First-principles data

r2SCAN+D3(BJ) predicts that ruthenium tetroxide (RuO4) (C2/c, monoclinic) (+1% equibiaxial strain in (001)) has a lattice constant a of 9.235 Å, a lattice constant b of 4.350 Å, a lattice constant c of 8.245 Å, a density of 3.710 g/cm³, a mean distance to the nearest neighbour of 1.689 Å and a shortest distance from O to its first shell of neighbours of 1.688 Å. Experiment gives unstrained RuO4 (monoclinic, C2/c) a density of 3.29 g/cm³ (relative density).

r²SCAN predicts that Sn2Te5 (C2/m, monoclinic) has a lattice constant a of 14.60 Å, a lattice constant b of 4.314 Å, a lattice constant c of 9.912 Å, a density of 5.651 g/cm³, a mean distance to the nearest neighbour of 2.883 Å and a β of the conventional cell of 124.5 °.

r²SCAN predicts that cubic potassium hexachlorostannate (Fm-3m, cubic) has a lattice constant a of 9.998 Å, a density of 2.723 g/cm³, a mean distance to the nearest neighbour of 2.684 Å, a shortest distance from Sn to its first shell of neighbours of 2.441 Å and a longest distance from Sn to its first shell of neighbours of 2.441 Å. In the lab, it shows a = 9.96 Å (K2PtCl6 type) and a density of 2.71 g/cm³ (cubic).

r²SCAN predicts that AuZn5 (P21/m, monoclinic) (-1.5% equibiaxial strain in (010)) has a lattice constant a of 3.758 Å, a lattice constant b of 8.101 Å, a lattice constant c of 5.844 Å, a density of 9.836 g/cm³, a mean distance to the nearest neighbour of 2.598 Å and a shortest distance from Zn to its first shell of neighbours of 2.565 Å.